First-principles data

1. amorphous multicomponent oxide with In, Ga and Zn cations in a mole ratio of 2:3:1, O atom (bonded to 1 In, 1 Ga and 1 Zn; 2.59 Å from the defect) at interstitial H (charge -1; as H on metal; nearest metals Ga at 1.6 Å, In at 2.0 Å, Zn at 3.0 Å, Ga at 3.1 Å and In at 3.5 Å): r2SCAN (remark: not checked against measurements; a learned potential made the glass; usually not the lowest form at this charge; includes a lasting rearrangement of the glass; without the cell's charged background, about 0.2 eV higher per unit of positive charge; with the core hole its sign may differ) initial-state O 1s binding-energy shift (relative to its element's mean in the defect-free film) -0.82 eV, initial-state O 1s binding-energy shift (relative to the same atom without the defect) -0.40 eV
2. amorphous Ga-Zn mixed oxide with a molar Ga-to-Zn ratio of 2:1, O atom (bonded to 3 Ga and 1 Zn; 3.51 Å from the defect) at an O vacancy holding two H (charge 0; as two H on metals; the missing O was bonded to 2 Ga and 1 Zn; nearest metals Ga at 1.7 Å, Zn at 1.8 Å, Ga at 2.1 Å, Ga at 3.0 Å and Ga at 3.3 Å): r2SCAN (remark: such values missed their lab check; a learned potential made the glass) quadrupole coupling C_Q of ¹⁷O 2.58 MHz, field-gradient asymmetry η 0.79
3. MgO (magnesium oxide), Hg_Mg, net magnetization 1 μB (q = +1), 0 μB (q = 0): DD-r2SCAN (remark: such values missed their lab check) vertical emission energy if radiative (electron capture at charge +1) 5.49 eV, vertical photoionization energy (electron release from charge 0) 7.82 eV, vertical emission energy if radiative (hole capture at charge 0) 0.80 eV, vertical photoionization energy (hole release from charge +1) 3.14 eV
4. zircon (ZrSiO4), (Al_Si + P_Si) complex, charge +1, spin 1/2, about Cs symmetry, nucleus: O with 1 Al at 1.81 Å and 2 Zr at 2.23 to 2.34 Å, with the most spin: r2SCAN on HSE06 geometries (remark: in a test radical the isotropic part was over 25% off the all-electron value) isotropic ¹⁷O hyperfine coupling a -82.7 MHz, axial ¹⁷O hyperfine coupling b (A∥ = a + 2b) -105 MHz
5. ScAl (space group Pm-3m, cubic), Ir_Sc, element-rich limits at μi = μi(pure element) or where a vacancy formation energy reaches zero, other compounds neglected: r2SCAN (remark: not checked against measurements; may not be converged with the cell's size) solution energy (Sc-rich, Ir from bulk Ir) -0.24 eV, solution energy (Al-rich, Ir from bulk Ir) -1.23 eV
6. aqueous SiH2(OH)-SiH3 + H2O reaction assisted by H3PO4 (Si–Si cleavage in a cluster model of silicon), extra explicit H2O: 3, etchant: 1 mol/L, pathway: direct, no adduct: B3LYP-D4/C-PCM (remark: this method missed its lab check) Gibbs energy rise at 25 °C (between the two points that set ωB97M-V's barrier) 120.8 kJ/mol
7. TaC (tantalum carbide) (space group Fm-3m, cubic), sulfur trapped by the tantalum vacancy, S in a Ta vacancy surrounded by 5 Ta and 6 C, C host atoms displaced from ideal sites, vacancy creation included, S supplied by H2S decomposition to H2, removed Ta to pure Ta: r2SCAN (remark: not checked against measurements) solution energy (without zero-point energy) 6.43 eV, solution energy (with zero-point energy) 6.36 eV
8. gaseous IrF2, name: iridium difluoride: binary-encounter-Bethe (BEB) theory on G0W0 levels//ωB97X-D3(BJ) (remark: not checked against measurements) electron-impact ionization rate coefficient (Maxwellian electrons, kT = 2 eV) 1.8e-16 m³/s, electron-impact ionization rate coefficient (Maxwellian electrons, kT = 3 eV) 1.5e-15 m³/s, electron-impact ionization rate coefficient (Maxwellian electrons, kT = 5 eV) 1e-14 m³/s, electron-impact ionization rate coefficient (Maxwellian electrons, kT = 10 eV) 5.3e-14 m³/s
9. HfZrO4 (HZO) (space group Pc, monoclinic), (Al_Hf + La_Zr) complex, polar orthorhombic phase, Hf and Zr in alternate (001) planes, charge -1, spin 1/2, about C1 symmetry, nucleus: Al with 5 O at 1.84 to 1.98 Å, part of the defect, 1.87 Å from the atom with the most spin: DD-PBE0 on HSE06 geometries (remark: this charge is never the stable one; the isotropic part lacks core polarization) isotropic ²⁷Al hyperfine coupling a -9.85 MHz, axial ²⁷Al hyperfine coupling b (A∥ = a + 2b) 1.02 MHz
10. GaN (gallium nitride), (Ca_Ga + P_N) complex, net magnetization 1 μB (q = 0), 0 μB (q = -1): DD-r2SCAN (remark: the pair isn't bound at some charges; such values missed their lab check) relaxation energy (charge 0, from the geometry of charge -1) 0.53 eV, Huang Rhys factor (charge 0, from the geometry of charge -1) 16, effective phonon energy (charge 0, along the 0/-1 configuration coordinate) 27 meV, relaxation energy (charge -1, from the geometry of charge 0) 0.58 eV, Huang Rhys factor (charge -1, from the geometry of charge 0) 18, effective phonon energy (charge -1, along the 0/-1 configuration coordinate) 27 meV
11. a C vacancy near the interface of SiO2 on 4H-SiC(11-20), 5.3 Å into the 4H-SiC from interface 1, at a site bonded to 4 Si: HSE06 (remark: one site in one model) net spin moment (charge state -1) 1 μB, shortest distance across the vacancy, Si-Si (charge state -1) 2.55 Å, largest Hirshfeld spin of one atom, on Si (charge state -1) 0.18 μB
12. P42/nmc Hf0.5Zr0.5O2 containing 6.25 cation% La, 6.25 cation% Gd and compensating vacancies on 3.12% of O sites, fully relaxed Hf14Zr14La2Gd2O62 supercell, one special quasi-random structure: r2SCAN+rVV10 volume per cation site 34.10 Å³
13. As vacancy in the interface region of Al2O3 on As-terminated GaAs(001), 0.7 Å beneath the top (001) surface of GaAs, As-terminated, in contact with Al2O3, interface 1: HSE06 (remark: one site in one model; one charge is only metastable; the defect moves or rebonds away from this site; includes a wider rearrangement of the stack; this method missed its lab check) transition level above valence band of GaAs (+1/0) -0.01 eV
14. the reaction MoF6* + H* → MoF5* + HF* on Si-terminated Mo3Si(110) precovered with 14.8 H per nm², 1.35 nm² cell: r2SCAN+rVV10//rev-vdW-DF2 (remark: the same calculation in rev-vdW-DF2 missed its lab check on clean surfaces' barriers; the layer rearranges into a higher form than its reference, and a lower one may exist) activation barrier from the separately adsorbed reactants 2.07 eV, energy of the transition state less that on the clean surface, both relative to the gas 0.18 eV
15. amorphous In-Ga-Zn oxide (In:Ga:Zn = 2:1:1), O atom (bonded to 1 In, 2 Ga and 1 Zn; 2.62 Å from the defect) at interstitial H (charge -1; as H on metal; nearest metals Ga at 1.6 Å, In at 2.6 Å, Ga at 2.7 Å, Zn at 2.7 Å and Ga at 2.8 Å): HSE06 on r2SCAN geometries (remark: such values missed their lab check; a learned potential made the glass; usually not the lowest form at this charge) quadrupole coupling C_Q of ¹⁷O 2.18 MHz
16. Si0.5Ge0.5(100) bearing OH at the Si end and H at the Ge end of each dimer, zigzagging along the dimer row, band of the torsion of CH3 bonded to N (mixed with the skeletal bend at Hf bonded to three N and O; 2 modes per cell) at the reacting site after the step O-H* + Hf(NMe2)4 → O-Hf(NMe2)3* + HNMe2, in-plane cell area of 1.2 nm²: PBEsol (remark: not checked against measurements; one random arrangement of the alloy; the product may have lower forms) infrared intensity (per cell, field normal to the surface) 0.8 km/mol
17. clean Si(111) (2×2) surface with adatoms and rest atoms, etch step Br2(g) → 2 Br (each on 1 Si), with the surface's Si-Si and Si-Si and Si-Si parted, and Si-Si formed (Br2 breaking its Br-Br bond), surface area of 1.54 nm² per cell: r2SCAN+rVV10 (remark: not checked against measurements; no saddle was found) activation barrier (from the start of the path) 0.00 eV
18. InP (indium phosphide), W_In, uncharged, spin magnetic moment 1 μB: r2SCAN + T-matrix (remark: not checked against measurements; leaves out scattering by the defect's spin or reorientation; sensitive to a small gap between the defect's levels) lowest resonant phonon-scattering frequency (sharp or broad, from the scattering phase shifts) 2.9 THz
19. aqueous-phase reaction of H3PO4, aided by H3O⁺, with the silicon nitride model compound Si(NHSiH3)2(NH2)-NH2 to break the Si–N bond, 3 more waters included explicitly, 1 mol dm⁻³ etchant with its components already associated, proceeds associatively: LC-ωPBE-D3(BJ)/SMD//B3LYP-D4 (remark: this method missed its lab check) Gibbs energy of the reactant complex relative to the separated reactants (25 °C) -24.9 kJ/mol, Gibbs energy of the first transition state relative to the separated reactants (Si-O forms, 25 °C) -20.7 kJ/mol, Gibbs energy of the intermediate relative to the separated reactants (adduct, 25 °C) -96.2 kJ/mol, Gibbs energy of the second transition state relative to the separated reactants (Si-N breaks, 25 °C) -65.2 kJ/mol, Gibbs energy of the product complex relative to the separated reactants (25 °C) -118.5 kJ/mol
20. the reaction HfCp(NH)Cl* → HfCpNCl* + H* on Hf/N-terminated HfN(100): optB88-vdW//rev-vdW-DF2 (remark: this method puts whole depositions too far uphill) reaction energy (each species adsorbed separately) 0.30 eV
21. one V atom on free-standing monolayer 1H-MoSe2 with a vacancy of one Mo and three of its Se neighbours (cut from the upper face), where it lands from above, in a periodic sheet of 77 atoms: HSE06+rVV10 on r2SCAN+rVV10 geometries highest filled level relative to the vacuum (on the atom's side) -5.70 eV, lowest empty level relative to the vacuum (on the atom's side) -4.62 eV
22. amorphous Ga-Zn mixed oxide with a molar Ga-to-Zn ratio of 1:1, O atom (bonded to 1 Ga and 2 Zn; 3.42 Å from the defect) at an O vacancy (charge +2; the missing O was bonded to 1 Ga and 3 Zn; nearest metals Ga at 2.2 Å, Zn at 2.7 Å, Zn at 2.8 Å, Zn at 2.8 Å and Zn at 3.1 Å): HSE06 on r2SCAN geometries (remark: such values missed their lab check; a learned potential made the glass; includes a lasting rearrangement of the glass) quadrupole coupling C_Q of ¹⁷O 3.78 MHz
23. formation of Hhfac* and HCOO* from hfac* and HCOOH* on Rh(100), Hhfac: hexafluoroacetylacetone (enol), hfac: hexafluoroacetylacetonate: harmonic transition-state theory on r2SCAN+rVV10//rev-vdW-DF2 (remark: the same calculation in rev-vdW-DF2 missed its lab check on barriers; a lower minimum lies just before the saddle) log10 of the forward rate constant in s⁻¹ (200 °C, per site at unit coverages) 13.0, log10 of the forward rate constant in s⁻¹ (300 °C, per site at unit coverages) 13.1, log10 of the forward rate constant in s⁻¹ (400 °C, per site at unit coverages) 13.1
24. the reaction Ir(cod)(Cp)* → Ir(cod)* + (Cp)* on Ir(211) precovered with 7.7 O per nm², 1.82 nm² cell, cod: 1,5-cyclooctadiene: r2SCAN+rVV10//rev-vdW-DF2 (remark: the same calculation in rev-vdW-DF2 missed its lab check on clean surfaces' barriers; the clean surface's value is doubtful; the clean surface was searched harder than the layer; DFT didn't follow the whole path; it binds differently on the clean surface) energy of the transition state less that on the clean surface, both relative to the gas 1.73 eV